DFT results

formula & space group & case & method & remark & result \\
\hline
triclinic Cu$_3$As$_2$O$_8$ & #2 & uniaxial ε_[100] = -2.25%, ε$_⊥$ = 0 & PBEsol+DMFT & not the ground state & largest paramagnetic-state d-shell local moment at long times 0.892 μ_B; largest instantaneous d-electron local moment 0.954 μ_B \\
MnCo2Pb & Fm-3m & +1.5% uniaxial strain along [001], other dimensions held & PBEsol+DMFT & - & largest paramagnetic-state d-shell local moment at long times 3.611 μ_B; largest instantaneous d-electron local moment 3.748 μ_B \\
Heusler-type trimanganese silicide & - & +0.5% (001) biaxial strain & PBEsol+DMFT & - & largest paramagnetic-state d-shell local moment at long times 2.222 μ_B; largest instantaneous d-electron local moment 2.699 μ_B \\
Ni4InSn2Sb & I4/mmm & - & PBEsol+DMFT & - & largest paramagnetic-state d-shell local moment at long times 0.083 μ_B; largest instantaneous d-electron local moment 0.949 μ_B; quasiparticle mass enhancement 1.244 \\
monoclinic RbCrTe$_2$ & #15 & - & PBEsol+DMFT & - & largest paramagnetic-state d-shell local moment at long times 3.341 μ_B; largest instantaneous d-electron local moment 3.615 μ_B \\
monoclinic Sr$_2$Mo$_2$CP$_2$ & #12 & -1% (100) biaxial strain & PBEsol+DMFT & - & largest paramagnetic-state d-shell local moment at long times 0.257 μ_B; largest instantaneous d-electron local moment 1.756 μ_B; quasiparticle mass enhancement 1.199 \\
WMoPAs3 & Cm & - & PBEsol+DMFT & - & largest paramagnetic-state d-shell local moment at long times 0.042 μ_B; largest instantaneous d-electron local moment 1.737 μ_B; quasiparticle mass enhancement 1.046 \\
triclinic CrPt$_4$ & #2 & -1.2% (100) biaxial strain & PBEsol+DMFT & - & largest paramagnetic-state d-shell local moment at long times 2.646 μ_B; largest instantaneous d-electron local moment 3.172 μ_B \\
tetragonal Ta$_2$Pd & #140 & - & PBEsol+DMFT & - & largest paramagnetic-state d-shell local moment at long times 0.023 μ_B; largest instantaneous d-electron local moment 0.892 μ_B; quasiparticle mass enhancement 1.004 \\
tetragonal MnMo$_7$ & #123 & -0.8% (100) biaxial strain & PBEsol+DMFT & - & largest paramagnetic-state d-shell local moment at long times 1.371 μ_B; largest instantaneous d-electron local moment 2.420 μ_B; quasiparticle mass enhancement 1.708 \\
cubic SrCu$_3$O$_4$ & #223 & using the CaCu$_3$O$_4$ cell parameters & PBEsol+DMFT & - & largest paramagnetic-state d-shell local moment at long times 0.803 μ_B; largest instantaneous d-electron local moment 0.926 μ_B \\
orthorhombic niobium nitride & #63 & using the MoN cell parameters & PBEsol+DMFT & - & largest paramagnetic-state d-shell local moment at long times 0.065 μ_B; largest instantaneous d-electron local moment 1.584 μ_B; quasiparticle mass enhancement 1.097 \\
tetragonal SrCo$_2$SiGe & #107 & using the SrRh$_2$SiGe cell parameters & PBEsol+DMFT & - & largest paramagnetic-state d-shell local moment at long times 0.283 μ_B; largest instantaneous d-electron local moment 1.401 μ_B; quasiparticle mass enhancement 1.511 \\
orthorhombic ZrNb$_2$C$_2$ & #71 & - & PBEsol+DMFT & - & largest paramagnetic-state d-shell local moment at long times 0.055 μ_B; largest instantaneous d-electron local moment 1.673 μ_B; quasiparticle mass enhancement 1.058 \\
tetragonal Hf$_6$ZrTiAs$_2$ & #123 & - & PBEsol+DMFT & - & largest paramagnetic-state d-shell local moment at long times 0.252 μ_B; largest instantaneous d-electron local moment 1.639 μ_B; quasiparticle mass enhancement 1.037 \\
cubic CoNiAl$_2$ & #225 & using the NiAgAl$_2$ cell parameters & PBEsol+DMFT & - & largest paramagnetic-state d-shell local moment at long times 0.556 μ_B; largest instantaneous d-electron local moment 1.437 μ_B; quasiparticle mass enhancement 1.858 \\